DFT results

We ran DFT (r2SCAN) on Sc8C4N in R-3m, no. 166 (remark: doubtful: the average over energy may be far from the value at the Fermi level itself, and can even change the other way) and found that its D(E) averaged from about 0.4 eV below to about 0.4 eV above E_F is 0.506 states/eV per atom.
When Zn substituting for Nb in A15 Nb3Ge in Pm-3n (1 in 24) is calculated with HISS, the D(E) averaged from about 0.4 eV below to about 0.4 eV above E_F is 0.632 states/eV per atom.
When a neutral C vacancy in VZrCN in R-3m (32-atom cell) is calculated with v2-sregTM (remark: doubtful: the average over energy may be far from the value at the Fermi level itself, and can even change the other way), the D(E) averaged from about 0.4 eV below to about 0.4 eV above E_F is 0.466 states/eV per atom.
We ran DFT (r2SCAN) on Te_Se (2-fold site) in a sheet of SnWS2Se2 (with 8.33% tellurium) and found that its D(E) averaged from about 0.4 eV below to about 0.4 eV above E_F is 0.346 states/eV per atom.
We ran hybrid DFT (HSE06) on Sn2Mn2Cu in P2/c, no. 13 and found that its D(E) averaged from about 0.4 eV below to about 0.4 eV above E_F is 0.323 states/eV per atom, its spin polarization P close to the Fermi level is -9.25 % and its maximum atom-resolved spin moment is 3.992 Bohr magnetons.
We ran DFT (r2SCAN) on V_Ga^{0} (7-fold site) in Ga7Cu2Y3 in C2/m, no. 12 (calculated in a cell of 36 atoms) and found that its D(E) averaged from about 0.4 eV below to about 0.4 eV above E_F is 0.367 states/eV per atom.
When As_i^{0} in AlGa2N2As in Pm, no. 6 (calculated in a cell of 24 atoms) is calculated with DFT (r2SCAN), the D(E) averaged from about 0.4 eV below to about 0.4 eV above E_F is 0.112 states/eV per atom.
We ran hybrid DFT (HSE06) on Ni_Ga^{0} (12-fold site) in Ga5NiU in P4/mmm, no. 123 (calculated in a cell of 28 atoms) (remark: not the ground state) and found that its D(E) averaged from about 0.4 eV below to about 0.4 eV above E_F is 0.315 states/eV per atom, its spin polarization P close to the Fermi level is -7.16 % and its maximum atom-resolved spin moment is 1.986 Bohr magnetons.
When Al2Sc6CO in Fm-3m, no. 225 is calculated with hybrid DFT (HSE06), the D(E) averaged from about 0.4 eV below to about 0.4 eV above E_F is 0.385 states/eV per atom.
We ran hybrid DFT (HSE06) on Cd_Zn (site 1 of 2) in Zn2Rh4TiMg in P4/mmm, no. 123 (substitution level 1/8) and found that its D(E) averaged from about 0.4 eV below to about 0.4 eV above E_F is 0.302 states/eV per atom.
We ran DFT (PBEsol) on Cu6LuO8 in Fm-3m, no. 225 and found that its D(E) averaged from about 0.4 eV below to about 0.4 eV above E_F is 0.450 states/eV per atom, its shear modulus (VRH average) is 39.77 GPa, its E_VRH is 109.4 GPa, its C11 is 195.3 GPa, its C12 is 121.8 GPa and its C44 is 41.95 GPa.
When a neutral Cr vacancy in CrAl2 in Cmcm (48-atom cell) is calculated with AM05, the D(E) averaged from about 0.4 eV below to about 0.4 eV above E_F is 0.524 states/eV per atom, the spin polarization P close to the Fermi level is -4.04 %, the total spin moment m_s of the cell is 2.502 Bohr magnetons and the maximum atom-resolved spin moment is 2.044 Bohr magnetons.